Formula	Symmetry	Method	Poisson's ratio (Hill average)	Longitudinal speed of sound in a polycrystal [km/s]	Transverse speed of sound in a polycrystal [km/s]	Elastic Debye temperature [K]
cubic Sc3GaO	Pm-3m, no. 221	PBEsol	0.231	6.825	4.037	529.2